DFT results

At the r²SCAN level, KCaWNbO₆ in F-43m, No. 216 (at p = 2.5 GPa) shows an average volume per atom of 12 Å^3/atom.

At the PBEsol level, ordered CsGeCl$_{1.5}$Br$_{1.5}$ in Cm, monoclinic shows a theoretical E$_{g}$^dir of 0.260 eV.